rhombohedral Al₇As₄Sb₃ (R3) by LDA -> hole mass (harmonic mean over directions) 0.207 m_e
trigonal Y₂Se₃ (P-3m1), [1-100], [0001] shear strain component = +1.5% by PBEsol -> hole mass (harmonic mean over directions) 0.258 m_e, median energy of the optical transitions 4.260 eV, energy relative to the unstrained cell 0.690 meV/atom, shear stress 0.574 GPa